First-principles data

| Compound | Space group | Functional | Energy per atom referenced to the P3221 structure [meV/atom] |
|---|---|---|---|
| rock-salt HgO | Fm-3m | RPA@r2SCAN | 128.9 |